Calculated properties

r2SCAN+rVV10 predicts that an isolated manganese adatom on the (111) surface of silver subjected to 1.5% tensile biaxial strain has a nearest-neighbour distance to Ag at the preferred adsorption site of 2.66 Å, a z_ad − z_top(clean) at the lowest-energy site of 2.01 Å, a Bader charge at the preferred adsorption site of 0.55 e, an abs(μ_spin) on the adatom (Hirshfeld, lowest site) of 5.00 μB and a relative energy of the hcp site with respect to the fcc site of 0.004 eV.